DFT results

At the ωB97M-V//r2SCAN+rVV10 with a CCSD(T) cluster correction level, the reaction O-SiH(NMe2)2* + H → O-Si(NMe2)2* + H2 (hydrogen abstraction by a radical; following O-H* + SiH(NMe2)3 → O-SiH(NMe2)2* + HNMe2; the grafted Si is bonded to one O of the surface) on α-cristobalite SiO2(101) with 4.9 single silanols per nm² (1.63 nm² cell) (remark: not checked against measurements) shows a transition-state energy relative to the adsorbed state of 0.11 eV, a relative energy of the transition state (zero = separated reactants) of 0.24 eV, a reverse barrier from the adsorbed products of 0.66 eV and a ΔE‡_overall, largest rise from any state to a subsequent one, desorption step included of 0.24 eV. According to optB88-vdW//r2SCAN+rVV10, the reaction OH* + benzotriazole → C6H4N3* + H2O on amorphous Al2O3 with 7.2 OH per 100 Å² of surface (1.11 nm² supercell) (remark: r2SCAN+rVV10 missed its lab check on barriers; a higher saddle may lie on the way; includes a surface proton's move; one patch of a glass that a learned potential made; other bonds change too; the slab has a lower form) has a ΔE‡ (from the adsorbed state) of 0.59 eV. According to HSE06-D3(BJ)//r2SCAN+rVV10 with a CCSD(T) cluster correction, the reaction Si-H* + SiH4 → Si-SiH3* + H2 (ligand exchange on a hydrogen-ended surface) on H/Si(100)-(2×1) with one H at each end of every dimer (1.18 nm² supercell) (remark: not checked against measurements) has a transition-state energy above the adsorbed reactants of 2.93 eV, a transition state energy ETS referenced to the non-interacting reactants of 2.66 eV, a reverse barrier from the adsorbed products of 2.84 eV and an effective activation barrier E_eff (maximum height of any state above any preceding state, desorption included) of 2.93 eV. At the rev-vdW-DF2//r2SCAN+rVV10 level, the reaction SiCl2(g) + H* → SiHCl2* (insertion in a surface bond) at a surface Si atom on H-covered Si0.5Ge0.5(001)-2×1, strained to the lattice of Si (−2.0%) (2.36 nm² cell) (remark: not checked against measurements; one random arrangement of the alloy) shows a transition-state energy relative to the adsorbed state of 0.67 eV, a relative energy of the transition state (zero = separated reactants) of 0.11 eV, an activation energy of the reverse reaction of 1.84 eV and an energetic span of the reaction path (largest rise from any state to a later one) of 0.67 eV. At the rev-vdW-DF2//r2SCAN+rVV10 level, the reaction Si (adatom) + Ga (top layer) → Si (top layer) + Ga (adatom) (an adatom's exchange into the top layer) on clean GaSb (110) facet (1.58 nm² surface cell) (remark: not checked against measurements) shows a forward barrier from an intermediate state of 0.69 eV and an activation energy of the reverse reaction of 1.32 eV. At the ωB97M-V//r2SCAN+rVV10 with a CCSD(T) cluster correction level, the reaction N-Zr(C5H5)(NMe2)2* + NH3 → N-Zr(C5H5)(NH2)(NMe2)* + HNMe2 (co-reactant's ligand exchange; following N-H* + ZrCp(NMe2)3 → N-Zr(C5H5)(NMe2)2* + HNMe2; the grafted Zr is bonded to one NH of the surface) on β-Si3N4(0001) with 6.0 NH2 and 6.0 NH per nm² (1.50 nm² cell) (remark: r2SCAN+rVV10 missed its lab check on barriers) shows a transition-state energy relative to the adsorbed state of 0.83 eV, a relative energy of the transition state (zero = separated reactants) of 0.47 eV, a reverse barrier from the adsorbed products of 0.46 eV and a ΔE‡_overall, largest rise from any state to a subsequent one, desorption step included of 0.83 eV. According to rev-vdW-DF2//r2SCAN+rVV10, the etch step *WO2 + *F → WO2F(g) (the W is an adatom, and takes F from the terrace) on W(110) with a terrace F density of 3.5 per nm² (1.13 nm² surface cell) (remark: not checked against measurements; a higher saddle may lie on the way) has an activation energy of 0.90 eV and a reverse barrier from the adsorbed products of 1.11 eV.